Computed values

crystal & theory & TS Mo···N distance (bond cleavage) [angstrom] & absolute value of the transition-state imaginary frequency, frozen slab [cm-1] & net adsorbate charge at the transition state from Bader analysis [e] & ZPE difference between transition state and initial state [eV] \\
\hline
reaction Mo((CH3)3CNH2)((CH3)3CN)N* → Mo((CH3)3CN)N* + (CH3)3CNH2* on Mo/N-terminated β-Mo2N(001) & rev-vdW-DF2 & 3.12 & 549 & -0.90 & -0.07 \\